| Crystal | Theory | Remark | Allen-Feldman thermal conductivity at 300 K [W/(m K)] | Thermal diffusivity at 300 K [mm²/s] |
|---|---|---|---|---|
| amorphous Hf39Al34Si27 oxide | r2SCAN+rVV10 | a learned potential made the glass; this method failed its lab check; its conductivities tend to be low | 0.776 | 0.339 |